Calculated properties

HfO2 (Pca21, no. 29), missing oxygen atom adjacent to magnesium replacing hafnium (VO–MgHf), charge -1, spin 1/2, on the O site with 3 Hf at a mean 2.10 Å, about C1 symmetry, nucleus: O with 3 Hf at 2.06 to 2.15 Å and 1 Mg at 2.47 Å, 4.18 Å from the atom with the most spin
functional: DFT-HSE06
remark: the electron may be partly the host's own
p-orbital spin population in the atom's PAW sphere: 0.008 electrons

monoclinic ZrO2 (P21/c, no. 14), nitrogen replacing oxygen adjacent to chlorine replacing oxygen (NO–ClO), charge +1, spin 1/2, on the O site with 3 Zr at a mean 2.09 Å and the O site with 3 Zr at a mean 2.09 Å, about C1 symmetry, nucleus: O with 3 Zr at 2.10 to 2.13 Å, 2.72 Å from the atom with the most spin
functional: DFT-HSE06
remark: this charge is never the stable one
p-orbital spin population in the atom's PAW sphere: 0.031 electrons

w-AlN, missing aluminum atom adjacent to zinc replacing aluminum (VAl–ZnAl), charge -1, spin 3/2, about Cs symmetry, nucleus: N with 2 Al at 1.83 to 1.84 Å and 1 Zn at 1.97 Å, with the most spin
functional: DFT-HSE06
p-orbital spin population in the atom's PAW sphere: 0.505 electrons

α-Al2O3 (R-3c, no. 167), lanthanum replacing aluminum adjacent to lanthanum replacing aluminum (LaAl–LaAl), charge +1, spin 1/2, about C1 symmetry, nucleus: O with 4 Al at 1.84 to 1.99 Å, 2.57 Å from the atom with the most spin
functional: DFT-HSE06
p-orbital spin population in the atom's PAW sphere: 0.021 electrons

β-Ga2O3, palladium replacing gallium (PdGa), charge -1, spin 1, on the Ga site with 6 O at a mean 2.00 Å, about Cs symmetry, nucleus: O with 2 Ga at 1.79 Å and 1 Pd at 2.12 Å, 2.12 Å from the atom with the most spin
functional: DFT-HSE06
p-orbital spin population in the atom's PAW sphere: 0.053 electrons

cubic Y2O3, interstitial oxygen adjacent to an interstitial hydrogen atom (O_i–H_i), charge 0, spin 1/2, about C1 symmetry, nucleus: O with 1 O at 2.23 Å and 4 Y at 2.25 to 2.47 Å, part of the defect and with the most spin
functional: DFT-HSE06
remark: this charge is never the stable one
p-orbital spin population in the atom's PAW sphere: 0.513 electrons

quartz (SiO2) (P3221, no. 154), sulfur replacing oxygen adjacent to carbon replacing silicon (SO–CSi), charge +1, spin 1/2, about C1 symmetry, nucleus: O with 2 Si at 1.61 Å, 3.17 Å from the atom with the most spin
functional: DFT-HSE06
p-orbital spin population in the atom's PAW sphere: 0.010 electrons